In experiments on ZnS (β, F-43m) at ambient pressure, the band gap is 3.6 eV (0 K). According to DFT-HSE06, ZnS (zinc sulfide) (P6₃mc) (under 2.5 GPa pressure) has a theoretical smallest direct gap of 3.550 eV.
According to DFT-PBEsol, intermetallic NbCo₂Cu (P4/mmm) has a density of states within about 0.2 eV of the Fermi level of 0.209 states/eV per atom, a mean Fermi velocity of 4.018 10⁵ m/s, a shear modulus (Hill average) of 111.1 GPa, a Young's modulus (Hill average) of 287.8 GPa, an elastic constant C11 of 345.9 GPa and an elastic constant C12 of 158.1 GPa.
At the AM05 level, intermetallic InGaBi₂ (P3m1) shows a theoretical band gap of 0.00 eV.
According to DFT-r2SCAN, PbCaS₂ (lead calcium sulfide) (R3̄m) has a formation energy of -1.56 eV/atom.
At the DFT-PBEsol level, VPd (Pmma) (+0.75% uniaxial strain along [100]) (remark: without LO-TO splitting) shows a highest zone-center phonon of 246 cm-1.
According to DFT-PBEsol, Ac4N2O3 (C2/m) has a shear modulus (Hill average) of 30.43 GPa, a Young's modulus (Hill average) of 80.96 GPa, a Poisson's ratio (Hill average) of 0.330, a longitudinal speed of sound in a polycrystal of 3.737 km/s and a transverse speed of sound in a polycrystal of 1.881 km/s.
According to rVV10, In5N2PAs2 (R3m) has a density of states within about 0.2 eV of the Fermi level of 0.088 states/eV per atom.
At the DFT-r2SCAN level, In4NP2As (R3m) (at 2 GPa) shows a volume of 23.1 Å³/atom.
According to r2SCAN+rVV10, HfTi₄S₁₀ (hafnium titanium sulfide) (C2/m) ((001) in-plane biaxial strain of +0.8%) (remark: without LO-TO splitting) has a highest zone-center phonon of 371 cm-1.
According to optB86b-vdW, NbF4 (I4/mmm) has a density of states within about 0.4 eV of the Fermi level of 0.608 states/eV per atom.
At the r2SCAN+D3(BJ)-ATM level, V3C (Cmcm) shows a volume of 10.6 Å³/atom.
According to DFT-PBEsol, Hf4RhAu (P4/mmm) has a density of states within about 0.4 eV of the Fermi level of 0.614 states/eV per atom.
According to HSE12, ZrTi₅C₆ (zirconium titanium carbide) (P4/mmm) has a theoretical band gap of 0.00 eV.
At the optPBE-vdW level, Rb₄H₄TeSSe₂ (Cm) shows an electron effective mass of 0.36 m_e.
At the PBEsol+D3(BJ) level, In₂Al₂P₃As (P4̄m2) (remark: without LO-TO splitting) shows a highest zone-center phonon of 424 cm-1.
According to DFT-r2SCAN, Cs₂CaCd₂S₄ (cesium calcium cadmium sulfide) (C2/m) (remark: without LO-TO splitting) has a highest zone-center phonon of 295 cm-1.